Calculated properties

formula, space group, theory, volume [Å³ per atom]
Sr2LaBiO6, P21/c, r2SCAN+rVV10, 15.7
Sc2TiO5, Cmcm, HSE, 12.4
ZrNb2C, No. 65, r²SCAN, 16.4
BaBi2O4, C2/m, r²SCAN, 21.5
ScCo2Sn2, No. 59, r²SCAN, 17.6
KDyCu6O8, No. 200, r2SCAN+U, 11.1
Fe6CoSi, P4/mmm, revTPSS, 10.8
CdSnGeAsP, P1, HSE, 24.1
TmIr3B2, No. 191, r²SCAN, 13.2
Sc2SeS2, No. 71, HSE, 22.8
BaPd2Sn, Pmmn, r²SCAN, 26.0
Ca3N2, R-3c, r²SCAN, 18.1